{"formula": "rock-salt NaF", "sg": "No. 225", "xc": "TASK", "remark": "doubtful", "hole effective mass (harmonic mean over directions) [m_0]": 5.178}
{"formula": "NaAlSe2", "sg": "I-42d", "case": "-0.8% uniaxial strain along [110]", "xc": "SCAN+rVV10", "hole effective mass (harmonic mean over directions) [m_0]": 0.639}
{"formula": "BiTlF6", "sg": "No. 225", "case": "uniaxial strain ε = -2.4% along [001]", "xc": "DFT-PBEsol", "hole effective mass (harmonic mean over directions) [m_0]": 0.681, "strain energy [meV per atom]": 8.094, "tension-positive uniaxial stress [GPa]": -4.863}
{"formula": "CdMg2Zn2SeTe4", "sg": "No. 8", "xc": "optPBE-vdW", "hole effective mass (harmonic mean over directions) [m_0]": 0.315}
{"formula": "chalcopyrite AgAlSe2", "sg": "I-42d", "xc": "DFT-PBEsol", "hole effective mass (harmonic mean over directions) [m_0]": 0.331, "G_Hill [GPa]": 18.29, "VRH-averaged elastic modulus E [GPa]": 49.97, "single-crystal elastic constant C11 [GPa]": 80.57, "single-crystal elastic constant C12 [GPa]": 54.72}
{"formula": "C6H9BrN2Se2", "sg": "No. 15", "case": "in the unit cell of C6H9BrN2S2", "xc": "HSE06+D3", "remark": "doubtful", "hole effective mass (harmonic mean over directions) [m_0]": 3.084}
{"formula": "Rb3SbF6", "sg": "No. 146", "xc": "DFT-PBEsol", "remark": "doubtful", "hole effective mass (harmonic mean over directions) [m_0]": 5.887}
{"formula": "Ta3N5", "sg": "No. 63", "case": "uniaxial strain ε = -3% along [001]", "xc": "DFT (r2SCAN)", "hole effective mass (harmonic mean over directions) [m_0]": 0.502, "strain energy [meV per atom]": 13.42, "tension-positive uniaxial stress [GPa]": -11.13}